According to DD-PBE0 on HSE06 geometries, Os_Ge in argutite (germanium dioxide) (charge 0, spin 1, about D2h symmetry, nucleus: Ge with 6 O at 1.86 to 1.91 Å, 3.46 Å from the atom with the most spin, mean of 4 alike) has a germanium-73 quadrupole coupling constant (QCC) of 17.6 MHz and a Voronoi spin population of the atom of 0.004 electrons.